Calculated properties

sodium indate (NaInO₂) (space group R3̄m) | vdW-DF-cx | V/N: 13 A^3/atom